A nitrogen–lithium defect pair (N(O)–Li(i)) in alpha-quartz SiO2 (spin magnetic moments of 1 and 0 μB in charge states +1 and 0, respectively) was studied in DD-r2SCAN, where its transition level above valence band (+1/0) equals 4.16 eV and its transition level below conduction band (+1/0) equals 6.42 eV.
Within HSE06, Sb adatom on a freestanding GaSe monolayer (remark: such values missed their lab check) is found to have a transition level above valence band (+1/0) of 1.07 eV, a transition level below conduction band (+1/0) of 1.77 eV and a transition level relative to the vacuum level (+1/0) of -5.24 eV.
Within r²SCAN, a calcium–magnesium defect pair (Ca(La)–Mg(Al)) in rhombohedral LaAlO3 (lowest formation energy configuration for each q) (remark: the pair may not be bound; one charge would lose its carrier to a band; not checked against measurements) is found to have a transition level above valence band (0/-2) of -0.14 eV.
Interstitial silver (Ag(i)) in YAG (Y3Al5O12) was studied in r2SCAN with HSE06 band edges (remark: a lower state may be missing; the guest may have taken a host atom's site; less sure for a partly filled d or f shell; the host's gap may be too narrow), where its transition level above valence band (+1/-1) equals 5.50 eV and its transition level below conduction band (+1/-1) equals 0.75 eV.